DFT results

Crystal	Symmetry	Functional	Superconducting critical temperature Tc (isotropic Migdal–Eliashberg, r2SCAN) [K]
Zr3Mo3SiC5	R3m	isotropic Eliashberg theory in r2SCAN	15.1